TiMo3Se2Te6 (#156), under uniaxial strain of +2% in the [1-100] direction, other dimensions fixed / HSE06 / computed band gap 0.00 eV
Ga7As6Bi (#119) / HSE06 / computed band gap 0.47 eV